| Crystal | Symmetry | Case | lab value | Functional | Result |
|---|---|---|---|---|---|
| Sc3GaAl2N6 | P-3m1 | on the lattice of Sc3InAl2N6 | - | LAK | calculated smallest direct gap 2.606 eV |
| Cs2LiSbCl6 | Fm-3m | constrained to the Cs2LiYCl6 lattice | - | DFT-HSE06 | calculated smallest direct gap 4.155 eV |
| InP | P4_2/mnm | - | InP (cubic (-43m), F-43m): band gap 1.35 eV | DFT-HSE06 | calculated smallest direct gap 1.527 eV |
| Na2LiRhH6 | P-3m1 | biaxially strained by -0.8% in the (0001) plane | - | TASK | calculated smallest direct gap 4.299 eV |
| Mo2SSeTe2 | R3m | -2.4% biaxial strain in the (0001) plane | - | rVV10 | calculated smallest direct gap 1.069 eV |
| Cs2Cd2SPo2 | C2/m | - | - | DFT-HSE06 | calculated smallest direct gap 1.740 eV |
| In2Al2AsSb3 | Pmm2 | - | - | DFT-PBEsol | calculated smallest direct gap 0.312 eV |
| CuCdInS3 | Cm | - | - | DFT-HSE06 | calculated smallest direct gap 1.133 eV; orientationally averaged effective hole mass (harmonic average) 0.443 mₑ |
| BaCu2O2 | I4_1/amd | P = 9 GPa | - | TM | calculated smallest direct gap 1.517 eV |
| RbCaH2F | P4/mmm | - | - | DFT (LDA) | calculated smallest direct gap 2.594 eV |
| Rb3TaSeTe3 | R3m | constrained to the K3TaSeTe3 lattice | - | DFT-HSE06 | calculated smallest direct gap 2.093 eV |
| Zn2SiO4-III | Pnma | +4.5% shear, axes [001] and [010] | unstrained Zn2SiO4 (willemite, R-3): band gap 5.4 eV | DFT-HSE06 | calculated smallest direct gap 4.643 eV; strain energy per atom 3.565 meV/atom; shear stress τ 2.018 GPa |
| pyrite-type ZnO2 | - | biaxially strained by -3% in the (001) plane | - | DFT-HSE06 | calculated smallest direct gap 4.541 eV |
| ordered Ge0.625Si0.375 | R3m | - | - | optB86b-vdW | calculated smallest direct gap 0.631 eV |
| CaNb2O6 | C2/m | on the lattice of CaV2O6 | - | DFT-PBEsol | calculated smallest direct gap 3.901 eV |
| CoIr3Sb4Te4 | R3 | biaxially strained by -1.2% in the (0001) plane | - | DFT-PBEsol | calculated smallest direct gap 0.754 eV |